{"compound": "pristine W(110) surface", "system": "reaction Cu(acac)2 → Cu(acac)* + acac* (dissociative adsorption), 1.13 nm² surface cell", "method": "rev-vdW-DF2//r2SCAN+rVV10", "remark": "r2SCAN+rVV10 missed its lab check on barriers; a higher saddle may lie on the way; a lower path may exist; crowded by its periodic images; other bonds change too; the saddle covers only a later part of the step; the saddle covers only part of the step", "backward reaction barrier [eV]": 1.41}
{"compound": "rutile GeO2", "system": "silver at an interstitial site (Ag_i)", "method": "DD-RSH-CAM", "remark": "a further charge may be stable; a lower state may be missing; this method missed its lab check", "highest thermodynamically stable charge state [e]": 3, "lowest thermodynamically stable charge state [e]": 0.00}
{"compound": "amorphous HfO2 surface with an OH density of 6.7 nm⁻²", "system": "reaction O-H* + O-HfCl3* → (O)2HfCl2* + HCl (later ligand exchange; following O-H* + HfCl4 → O-HfCl3* + HCl; the grafted Hf is bonded to one O and one OH of the surface), 1.19 nm² surface cell", "method": "r2SCAN+rVV10", "remark": "may be largely strain; one patch of a glass that a learned potential made", "length of the newly formed Hf-O bond in the product [angstrom]": 1.90}
{"compound": "OH- and NH-covered beta-phase Si3N4(0001) (6.0 and 6.0 per nm², respectively)", "system": "Zr atom (in C11H24N3Zr; bonded to 3 N and 5 C, and to O of the surface) of reacted ZrCp(NMe2)3 (turned into C11H24N3Zr (with H from the slab, on O)), adsorbed at an areal density of 0.67/nm²", "method": "r2SCAN ΔSCF on r2SCAN+rVV10 geometries", "remark": "not checked against measurements; the surface is metastable, as it has a lower form; other products may be lower; less sure for a transition metal in a compound", "ΔEB(Zr 3d5/2) referenced to Zr bonded to 3 N and 5 C in gas-phase CpZr(NMe2)3 [eV]": 0.62, "initial-state part of the Zr 3d5/2 shift (relative to Zr bonded to 3 N and 5 C in gaseous ZrCp(NMe2)3) [eV]": 1.41, "final-state (screening) part of the Zr 3d5/2 shift (relative to Zr bonded to 3 N and 5 C in gaseous ZrCp(NMe2)3) [eV]": -0.79}
{"compound": "zinc-blende GaAs", "system": "chromium-for-gallium substitution (Cr_Ga), charge 0, spin 3/2, about C3v symmetry, nucleus: As with 3 Ga at 2.44 to 2.47 Å and 1 Cr at 2.46 Å, 2.46 Å from the atom with the most spin, mean of 3 alike", "method": "PBEsol on HSE06 geometries", "remark": "the isotropic part lacks core polarization; in a test radical the isotropic part was over 25% off the all-electron value", "isotropic part of the ⁷⁵As hyperfine interaction [MHz]": -32.2, "⁷⁵As anisotropic hyperfine constant b (A∥ = a + 2b) [MHz]": -10.9}
{"compound": "β-Ga2O3", "system": "silicon-beryllium pair (Si_Ga–Be_Ga), charge +1, spin 1/2, on the Ga site with 4 O at a mean 1.84 Å and the Ga site with 4 O at a mean 1.84 Å, about Cs symmetry, nucleus: O with 1 Be at 2.04 Å and 2 Ga at 2.06 Å, with the most spin", "method": "DD-PBE0 on HSE06 geometries", "isotropic ¹⁷O hyperfine constant A_iso [MHz]": -52.6, "electron–nuclear dipolar coupling constant T for ¹⁷O (A∥ = A_iso + 2T) [MHz]": -135, "electric quadrupole interaction constant eQV_zz/h of O-17 [MHz]": -14.3, "∫(ρ↑ − ρ↓) dV over the atom's Voronoi cell [electrons]": 0.925}
{"compound": "an O vacancy in amorphous In-Nb oxide (In:Nb = 5:1)", "system": "mean over sites", "method": "DD-PBE0", "remark": "a learned potential made the glass; not checked against measurements; single trapped electrons weren't searched, and may be lower in hybrids; at some sites another trap is over 1 eV lower", "depth of the +2/0 charge-transition level below the conduction-band minimum, same site for both charge states [eV]": 0.15}
{"compound": "ZrSiO4", "space_group": "I41/amd", "system": "hydrogen-hydrogen pair (H_i–H_i), charge 0, C2 symmetry, local vibrational mode: the highest of 2, mainly a stretch of H-H", "method": "r2SCAN", "isotope shift of the harmonic frequency on replacing both H atoms of the defect with D [cm^-1]": -1297.1, "harmonic H/D frequency ratio with both H atoms of the defect replaced by D": 1.414}
{"compound": "Nb", "space_group": "Im-3m", "system": "vacancy-mediated lithium diffusion, substituting for Nb, as a complex with a vacant Nb site", "method": "RPBE on r2SCAN geometries", "remark": "the same calculation in r2SCAN missed its lab check on differences between solutes", "Q with thermal equilibrium vacancies [eV]": 3.00, "activation energy of diffusion at a fixed vacancy concentration [eV]": 0.39}
{"compound": "bare m-ZrO2(-111) surface", "system": "ordered monolayer of the carboxylic acid C7H5F9O2 (R-COOH → RCOO* + H*, R = 1H,1H,2H,2H-perfluorohexyl, H* on a surface anion), 3.38 molecules per square nanometre, with 3 in the computational cell", "method": "optB88-vdW on rev-vdW-DF2 geometries", "remark": "this kind of calculation missed its lab check; such changes were mostly too negative", "ΔWF upon coating (vacuum-level offset, band bending not included) [eV]": 0.17}
{"compound": "α-quartz SiO2", "space_group": "P3221", "system": "hydrogen-zirconium pair (H_i–Zr_Si), spin-polarized, total moment 0 μB at charge state +1 and 1 μB at charge state 0", "method": "HSE06", "remark": "one charge is never the lowest (negative U)", "(+/0) charge transition level above the VBM [eV]": 5.61, "(+/0) charge transition level below the CBM [eV]": 2.21}
{"compound": "bond scission of adsorbed CH3NC(CH3)NCH2 that gives CH3NC(CH3)NCH* and H* on copper (111)", "method": "optB88-vdW//rev-vdW-DF2", "remark": "not checked against measurements", "reaction energy with each species adsorbed separately [eV]": 0.60}